{"formula": "aqueous conversion of [GeF(H2O)2]⁺ (trigonal pyramidal, singlet) to [GeF(H2O)3]⁺ (seesaw, singlet)", "case": "reaction balanced with liquid water", "xc": "ωB97M-V/SMD//B3LYP-D4 with 12 explicit outer waters and a learned potential's vibrations", "remark": "not checked against measurements; unsure by about 10 kJ/mol", "standard Gibbs energy change at 25 °C [kJ mol⁻¹]": 3.0}
{"formula": "hydroxylated monoclinic HfO2(-111), with 2.3 terminal OH, 2.3 bridging OH and 2.3 H2O per nm²", "case": "reaction O-H* + Hf(NMe2)4 → O-Hf(NMe2)3* + HNMe2 (first ligand exchange), 1.31 nm² cell", "xc": "r2SCAN+rVV10", "saddle-point distance R(H···N) of the bond formed in the reaction [Å]": 1.95, "saddle-point distance R(Hf···O) of the bond formed in the reaction [Å]": 2.35, "TS bond length of the scissile O-H bond [Å]": 0.99, "TS bond length of the scissile Hf-N bond [Å]": 2.11}
{"formula": "hexagonal germanium oxide", "case": "Al_Ge, μ_tot(q = +1) = 2 μB, μ_tot(q = 0) = 1 μB, q = +1 in a metastable atomic configuration", "xc": "HISS", "remark": "such values missed their lab check", "E(q = +1, Req of q = 0) − E(q = +1, Req of q = +1) [eV]": 1.34, "E(q = 0, Req of q = +1) − E(q = 0, Req of q = 0) [eV]": 1.58}
{"formula": "amorphous In-Ga-Zn-O (In:Ga:Zn = 2:3:1)", "case": "O atom (bonded to 1 In and 2 Ga; 3.82 Å from the defect) at an O vacancy holding one H (charge +1; as H on metal; the missing O was bonded to 3 In; nearest metals In at 2.0 Å, In at 2.1 Å, In at 2.4 Å, Ga at 3.1 Å and Zn at 3.3 Å)", "xc": "r²SCAN", "remark": "not checked against measurements; a learned potential made the glass; without the cell's charged background, about 0.2 eV higher per unit of positive charge; with the core hole its sign may differ", "initial-state O 1s core-level binding energy shift relative to the O average in the defect-free film [eV]": 0.25, "initial-state contribution to the O 1s binding energy shift, referenced to the same atom with no defect present [eV]": 0.00}
{"formula": "quartz (silicon dioxide)", "sg": "P3221", "case": "Mg_Si–Li_i complex, lowest formation energy configuration for each q", "xc": "r²SCAN", "remark": "the spin is unsure; not checked against measurements", "relaxation volume ΔV_rel of the +1 charge state, Fermi energy at the valence band edge [Å³]": 21.5, "defect relaxation volume in charge state +1 at EF = E_CBM [Å³]": 36.4}
{"formula": "splitting of surface-bound SiCl4 into adsorbed SiCl3 and one chlorine adatom on the silicon-terminated (112) face of tetragonal WSi2 precovered with 7.2 nitrogen atoms per square nanometer", "case": "supercell area of 1.24 nm²", "xc": "rev-vdW-DF2", "remark": "this method missed its lab check on clean surfaces' barriers; the surface itself rearranges; the barrier may be too high, as the path starts above the reactants' lowest state; the saddle has no imaginary mode on a rigid slab; the layer rearranges into a higher form than its reference, and a lower one may exist", "activation energy from the adsorbed reactant [eV]": 1.35, "reverse barrier height, Eb,rev, from products at infinite separation on the surface [eV]": 2.58}
{"formula": "Si2Cl6* on acac-precovered NiSi(111) (mixed Ni–Si termination, 1.9 acac ligands/nm²)", "case": "1.54 nm² cell, acac: acetylacetonate", "xc": "rev-vdW-DF2", "remark": "this method missed its lab check on clean surfaces", "binding energy to the surface (negative if bound) [eV]": -0.63}
{"formula": "intermediate in the gas-phase oxidative addition of GeH4 to RhCl3 to give RhH(GeH3)Cl3", "case": "singlet state, old and new bonds both present", "xc": "r2SCAN-D4//ωB97X-D3(BJ)", "remark": "not checked against measurements; a ground state's spin is unsure", "enthalpy relative to the separated reactants at 298 K [kJ mol⁻¹]": -58.7}
{"formula": "amorphous In-Ga-O with In:Ga = 1:5", "case": "In atom (neighbours O at 2.07, 2.10, 2.12, 2.20, 2.39 and 2.44 Å; nearest metal Ga at 2.98 Å), quenched sample no. 5, free of defects", "xc": "HSE06 ΔSCF on r2SCAN geometries", "remark": "not checked against measurements; a learned potential made the glass", "In 3d XPS binding energy shift vs. the mean over In atoms in the defect-free film [eV]": 0.06}
{"formula": "amorphous In-Ga-Zn-O (In:Ga:Zn = 3:1:2)", "case": "Zn atom (bonded to 5 O; 3.16 Å from the defect) at an O vacancy holding one H (charge -1; as H on metal; the missing O was bonded to 3 In; nearest metals In at 1.9 Å, In at 2.2 Å, In at 2.2 Å, Zn at 3.5 Å and Zn at 3.5 Å)", "xc": "r²SCAN", "remark": "not checked against measurements; a learned potential made the glass; it may ionize in a larger cell; metals trap two of the electrons, and in HSE06 such forms are almost never as stable as charge +1; includes a lasting rearrangement of the glass; without the cell's charged background, about 0.2 eV higher per unit of positive charge; with the core hole its sign may differ", "initial-state Zn 1s core-level binding energy shift relative to the Zn average in the defect-free film [eV]": 0.07, "initial-state contribution to the Zn 1s binding energy shift, referenced to the same atom with no defect present [eV]": -0.01}
{"formula": "O-vacancy defect near the interface of an amorphous Al2O3 film on amorphous InGaZnO4", "case": "d_int = 2.5 Å (in a-InGaZnO4, from interface #2)", "xc": "r²SCAN", "remark": "one site in one model; one charge is only metastable; the defect moves or rebonds away from this site; a lower state of another sort isn't counted; a nearby site is lower; a lower structure may be missing; the same calculation in HSE06 missed its lab check", "(+2/+1) charge transition level above the VBM of amorphous InGaZnO4 [eV]": 3.54}
{"formula": "Al3Ir", "sg": "P63/mmc", "case": "free-standing 0.43 nm thick (11-20) film, 2 atomic layers, 300 K, current along [1-100]", "xc": "r²SCAN", "remark": "not checked against measurements", "ballistic conductance per unit width for a Fermi level shift of -0.2 eV [G₀/nm]": 2.69, "ballistic conductance per unit width for a Fermi level shift of -0.1 eV [G₀/nm]": 2.26, "ballistic conductance per unit width for a Fermi level shift of +0.1 eV [G₀/nm]": 3.85, "ballistic conductance per unit width for a Fermi level shift of +0.2 eV [G₀/nm]": 3.56}
{"formula": "Ga dangling bond (backed by two As and one O) with Ge in place of the Ga near the interface of Al2O3 on cation-terminated In0.5Ga0.5As(001)", "case": "0.3 Å from interface 2 on the In0.5Ga0.5As side, bottom cation-terminated In0.5Ga0.5As(001) surface in contact with Al2O3", "xc": "HSE06", "remark": "one site in one model; the defect moves or rebonds away from this site", "net spin magnetic moment in charge state +1 [Bohr magnetons]": 1, "d(Ge–O), shortest bond of the Ge atom, q = +1 [Å]": 1.799, "partial charge of the germanium atom from intrinsic atomic orbitals, charge state +1 [e]": 0.76, "maximum on-site spin moment from Hirshfeld partitioning, on Ge, charge state +1 [Bohr magnetons]": 0.29}
{"formula": "pristine Rh(111)", "case": "band of the wag of NH2 bonded to N and Rh (mixed with the bend of NH bonded to N and two Rh; one mode per cell) at the reacting site after the step N2H4 → NHNH2* + H* (N2H4 dissociates at a bond to H), 1.0 nm² surface cell", "xc": "r2SCAN+rVV10", "remark": "not checked against measurements; the product may have lower forms", "infrared intensity I⊥ (per cell, field perpendicular to the surface plane) [km/mol]": 24}
{"formula": "Zn_n (n = 6) on O-precovered Ru(0001) (¼ ML O in hcp hollows, 2×2 periodicity)", "case": "adsorption only, no surface reaction", "xc": "RPBE", "remark": "the same calculation in r2SCAN+rVV10 missed its lab check; a larger cell may hold a lower, longer shape; rests on an intact structure that is metastable against reacting with the surface", "energy of the non-flat (heaped or upright) geometry referenced to the flat-lying geometry [eV]": 0.42}
{"formula": "a-InGaZnO4 (6.9 OH/nm²)", "case": "Ta atom (in C8H20N2OTa; bonded to 2 N and O, and to 3 O of the surface) of the adsorbed product of the step O-Ta(NtBu)(NEt2)2* + H2O → O-Ta(NtBu)(NEt2)(OH)* + HNEt2 (earlier: Ta(NtBu)(NEt2)3 binds at O-H and loses NEt2 as HNEt2), at a coverage of 0.86/nm²", "xc": "HSE06 ΔSCF on r2SCAN+rVV10 geometries", "remark": "not checked against measurements; one small patch, and a learned potential made the glass; the surface is metastable, as it has a lower form; the product may have lower forms; less sure for a transition metal in a compound", "core-level Ta 4f7/2 binding-energy shift (relative to Ta bonded to 4 N in gaseous Ta(NtBu)(NEt2)3) [eV]": 0.14}
{"formula": "(2×1) Si(100) with H on every dimer atom, one each", "case": "etch step (*Si)SiCl3 + Cl(g) → *Si• + SiCl4(g) (Cl• breaking the last Si-Si back bond; once the site has reacted with 2 HCl), 1.18 nm² supercell", "xc": "rev-vdW-DF2//r2SCAN+rVV10", "remark": "r2SCAN+rVV10 missed its lab check on barriers; a barrierless path may exist; semilocal DFT tends to lower or remove radicals' barriers; the path was followed in a higher electronic state", "reaction barrier with respect to the adsorbed reactant [eV]": 0.17, "reverse barrier height referenced to the adsorbed products [eV]": 2.26}
{"formula": "w-aluminum nitride", "case": "Li_Al, M_tot = 1 μ_B at q = -1, M_tot = 0 μ_B at q = -2", "xc": "DD-r2SCAN", "remark": "such values missed their lab check", "vertical emission energy for radiative capture of an electron by the defect in charge state -1 [eV]": 3.34, "vertical optical transition energy for electron ionization at q = -2 [eV]": 5.16, "vertical emission energy for recombination of a valence band hole with the defect in charge state -2 [eV]": 1.49, "Franck-Condon photoionization energy for hole release from charge -1 [eV]": 3.31}
{"formula": "adsorbed SiCl4 on CoSi(100) (mixed Co/Si termination, Co precoverage 20.5 nm⁻²)", "case": "supercell area of 1.17 nm²", "xc": "rev-vdW-DF2", "smallest bond length between Cl of the adsorbate and Co of the surface [Å]": 2.46, "longest chlorine-silicon bond length in the adsorbate [Å]": 2.07}
{"formula": "θ-aluminium oxide", "sg": "C2/m", "case": "Mg_Al, 6-coordinate Al site, mean Al–O bond length 1.93 Å, spin-only moments 1 μB (charge 0) and 0 μB (charge -1)", "xc": "HISS", "remark": "from an extrapolated curve; such values missed their lab check", "E(q = 0, Req of q = -1) − E(q = 0, Req of q = 0) [eV]": 1.43, "Huang–Rhys factor in charge state 0, starting from the geometry of charge state -1": 23}
{"formula": "substitutional sodium on an zirconium site in a-ZrB2", "case": "mean of the per-site values", "xc": "r²SCAN", "remark": "not checked against measurements; a learned potential made the glass", "E_sub with μ_Na and μ_Zr set to the bulk elements [eV]": 2.83}
{"formula": "decomposition step of surface-bound cyclic CCH(O)CH2CH2CCHCH2CH2 to cyclic CCCH2CH2CCH(O)CH2CH2 plus adsorbed H on Ir(100)", "xc": "rev-vdW-DF2", "transition-state C–H bond length for the bond being broken [Å]": 1.49, "ν_imag of the transition state (magnitude, slab frozen) [cm-1]": 745, "net QTAIM charge on the adsorbate in the transition state [e]": -0.84, "ΔZPE‡ (forward) [eV]": -0.14}
{"formula": "slab of Pca2_1 Hf0.5Zr0.5O2(111) in contact on both sides with the (111) surface of short-circuited rhodium electrodes", "case": "6 cation planes thick, ordered alloy, fcc Rh strained to fit the film, abrupt single-domain model, polarization counted from cubic fluorite, with 1/2 O removed and 1/2 N added for each outermost cation at its top interface, polarized away from the top interface, planes counted from the interface that the polarization points away from", "xc": "r2SCAN+rVV10", "remark": "not checked against measurements", "DOS(EF) of cation plane 1 [per eV per cation]": 0.064, "DOS(EF) of cation plane 2 [per eV per cation]": 0.0027, "DOS(EF) of cation plane 3 [per eV per cation]": 0.00014, "DOS(EF) of cation plane 4 [per eV per cation]": 0.00022, "DOS(EF) of cation plane 5 [per eV per cation]": 0.0043, "DOS(EF) of cation plane 6 [per eV per cation]": 0.077}
{"formula": "CH3NC(CH3)NCH2 on Co/Si-terminated CoSi2(110)", "xc": "r2SCAN+rVV10//rev-vdW-DF2", "remark": "the same calculation in rev-vdW-DF2 missed its lab check", "binding energy to the surface (negative if bound) [eV]": -3.74, "energy of formation from CH4(g), NH3(g) and H2(g) [eV]": 3.18}